{"compound": "CoPtCu", "space_group": "I4mm, tetragonal", "method": "DFT-PBEsol", "density of states within about 0.2 eV of the Fermi level [states/eV per atom]": 0.919, "mean Fermi velocity [10⁵ m/s]": 3.295, "spin polarisation near the Fermi level [%]": -62.06, "largest spin moment on one atom [μB]": 1.923}
{"compound": "Pd5CoSi2Ge", "space_group": "Pm, monoclinic", "method": "DFT (r2SCAN)", "density of states within about 0.2 eV of the Fermi level [states/eV per atom]": 0.433}
{"compound": "PtPdNi2Ge4", "space_group": "Pm, monoclinic", "system": "(001)-plane biaxial strain: +1%", "method": "DFT-PBEsol", "remark": "doubtful: the average over energy may be far from the value at the Fermi level itself, and can even change the other way", "density of states within about 0.2 eV of the Fermi level [states/eV per atom]": 0.285}
{"compound": "Al2Te3", "space_group": "P-3m1, trigonal", "system": "-2.4% [11-20] uniaxial strain", "method": "PBE+D3(BJ)", "density of states within about 0.2 eV of the Fermi level [states/eV per atom]": 0.358, "energy relative to the unstrained cell [meV/atom]": 3.468, "uniaxial stress, positive in tension [GPa]": -1.620}
{"compound": "Co4AgCu3", "space_group": "I4/mmm, tetragonal", "system": "+2.4% [001] uniaxial strain", "method": "DFT (LDA)", "density of states within about 0.2 eV of the Fermi level [states/eV per atom]": 1.032, "spin polarisation near the Fermi level [%]": -72.12, "largest spin moment on one atom [μB]": 1.765}
{"compound": "delta′-NbN", "space_group": "P63/mmc", "system": "+1.6% uniaxial strain along [1-100]", "method": "LAK", "density of states within about 0.2 eV of the Fermi level [states/eV per atom]": 0.276, "mean Fermi velocity [10⁵ m/s]": 4.335}
{"compound": "Ta3V3GaGe", "space_group": "R3, rhombohedral", "method": "DFT (LDA)", "density of states within about 0.2 eV of the Fermi level [states/eV per atom]": 1.512}
{"compound": "Ge2SbGaTe5", "space_group": "P3m1, trigonal", "system": "biaxially strained by +3% in the (0001) plane, cell otherwise fixed", "method": "LDA+SOC", "remark": "doubtful", "density of states within about 0.2 eV of the Fermi level [states/eV per atom]": 0.312}
{"compound": "LuNbSe4", "space_group": "P-6m2, hexagonal", "system": "(0001)-plane biaxial strain: -1%", "method": "DFT-PBE", "density of states within about 0.2 eV of the Fermi level [states/eV per atom]": 1.010}
{"compound": "Pd3Au3Sn2", "space_group": "P-6m2, hexagonal", "method": "DFT-PBEsol", "density of states within about 0.2 eV of the Fermi level [states/eV per atom]": 0.484}
{"compound": "IrRu3", "space_group": "Cmmm, orthorhombic", "system": "at 4 GPa", "method": "DFT (r2SCAN)", "density of states within about 0.2 eV of the Fermi level [states/eV per atom]": 0.936, "mean Fermi velocity [10⁵ m/s]": 6.449, "spin polarisation near the Fermi level [%]": -10.78, "largest spin moment on one atom [μB]": 0.930}
{"compound": "ErCoAgB2", "space_group": "I-4m2", "method": "DFT (r2SCAN)", "density of states within about 0.2 eV of the Fermi level [states/eV per atom]": 1.437, "spin polarisation near the Fermi level [%]": -65.05, "largest spin moment on one atom [μB]": 2.748}
{"compound": "ordered TiSi0.5Ge0.5", "space_group": "P2/m, monoclinic", "system": "(001)-plane biaxial strain: -1.5%", "method": "DFT-PBE", "density of states within about 0.2 eV of the Fermi level [states/eV per atom]": 0.556, "energy relative to the unstrained cell [meV/atom]": 4.367, "mean in-plane stress, positive in tension [GPa]": -2.863}
{"compound": "Ge3C", "space_group": "P3m1, trigonal", "method": "DFT (LDA)", "density of states within about 0.2 eV of the Fermi level [states/eV per atom]": 0.198}
{"compound": "Ga2PBi", "space_group": "R3m", "method": "DFT (LDA)", "density of states within about 0.2 eV of the Fermi level [states/eV per atom]": 0.129}
{"compound": "CaCuOSe", "space_group": "Pmmm", "method": "PBE+U", "remark": "doubtful", "density of states within about 0.2 eV of the Fermi level [states/eV per atom]": 0.364}
{"compound": "SnMoSe4", "space_group": "P-6m2, hexagonal", "system": "(0001)-plane biaxial strain: +0.75%", "method": "LDA (VWN)", "density of states within about 0.2 eV of the Fermi level [states/eV per atom]": 0.323}
{"compound": "TaW2", "space_group": "Fmmm, orthorhombic", "system": "-1.2% [001] uniaxial strain", "method": "DFT-PBE", "density of states within about 0.2 eV of the Fermi level [states/eV per atom]": 0.446, "mean Fermi velocity [10⁵ m/s]": 7.699}
{"compound": "LiAg2Ge", "space_group": "Fm-3m, cubic", "method": "DFT-PBE", "density of states within about 0.2 eV of the Fermi level [states/eV per atom]": 0.254, "mean Fermi velocity [10⁵ m/s]": 9.869, "Drude plasma energy (mean over directions) [eV]": 6.247, "resistivity times mean free path, ρλ (mean over directions) [10⁻¹⁶ Ω m²]": 12.51}
{"compound": "ordered Zr0.5Ti0.5Ge", "space_group": "Pmma, orthorhombic", "method": "optB86b-vdW", "density of states within about 0.2 eV of the Fermi level [states/eV per atom]": 0.471}
{"compound": "ZrTiN2", "space_group": "R-3m", "system": "-1.6% biaxial strain in the (0001) plane", "method": "DFT-PBEsol", "density of states within about 0.2 eV of the Fermi level [states/eV per atom]": 0.372, "energy relative to the unstrained cell [meV/atom]": 7.911, "mean in-plane stress, positive in tension [GPa]": -7.546}
{"compound": "PtNiSi2", "space_group": "Pmc21, orthorhombic", "system": "at 10 GPa", "method": "DFT-PBEsol", "density of states within about 0.2 eV of the Fermi level [states/eV per atom]": 0.214}
{"compound": "VPtSe4", "space_group": "C2/m, monoclinic", "system": "(100)-plane biaxial strain: -0.8%", "method": "PBE+D3(BJ)", "density of states within about 0.2 eV of the Fermi level [states/eV per atom]": 0.403, "spin polarisation near the Fermi level [%]": 59.81, "largest spin moment on one atom [μB]": 1.250, "energy relative to the unstrained cell [meV/atom]": 1.124, "mean in-plane stress, positive in tension [GPa]": -1.017}
{"compound": "PtNi3Al4", "space_group": "R3, rhombohedral", "system": "-0.5% [0001] uniaxial strain", "method": "AM05", "remark": "doubtful", "density of states within about 0.2 eV of the Fermi level [states/eV per atom]": 0.255}
{"compound": "SnPtTe4", "space_group": "P2/m, monoclinic", "method": "DFT (r2SCAN)", "density of states within about 0.2 eV of the Fermi level [states/eV per atom]": 0.357}
{"compound": "Sc3Si2Cl", "space_group": "P-3m1, trigonal", "method": "DFT-PBEsol", "density of states within about 0.2 eV of the Fermi level [states/eV per atom]": 0.358}
{"compound": "ordered Hf0.6Ti0.4N", "space_group": "C2/m, monoclinic", "system": "(100)-plane biaxial strain: -0.75%", "method": "DFT (r2SCAN)", "density of states within about 0.2 eV of the Fermi level [states/eV per atom]": 0.381}
{"compound": "TiC", "space_group": "Fm-3m, cubic", "system": "constrained to the HfC lattice", "method": "revPBE", "density of states within about 0.2 eV of the Fermi level [states/eV per atom]": 0.176, "mean Fermi velocity [10⁵ m/s]": 5.356}
{"compound": "NbMo3C2N2", "space_group": "P3m1, trigonal", "method": "DFT-PBEsol", "density of states within about 0.2 eV of the Fermi level [states/eV per atom]": 0.333}
{"compound": "Mg4VN4", "space_group": "P-43m", "system": "+2.4% biaxial strain in the (110) plane, other dimensions held", "method": "optB88-vdW", "density of states within about 0.2 eV of the Fermi level [states/eV per atom]": 0.331, "spin polarisation near the Fermi level [%]": 99.99, "largest spin moment on one atom [μB]": 1.041}
{"compound": "TiCo2Al2", "space_group": "I4mm, tetragonal", "system": "uniaxial strain ∥ [100]: +2%, transverse dimensions constant", "method": "DFT-PBEsol", "density of states within about 0.2 eV of the Fermi level [states/eV per atom]": 0.766, "energy relative to the unstrained cell [meV/atom]": 4.020, "uniaxial stress, positive in tension [GPa]": 5.220}
{"compound": "EuAl2Si2", "space_group": "P-3m1", "system": "+1.5% uniaxial strain along [0001]", "method": "DFT-PBE", "remark": "doubtful", "density of states within about 0.2 eV of the Fermi level [states/eV per atom]": 0.612, "spin polarisation near the Fermi level [%]": 77.18}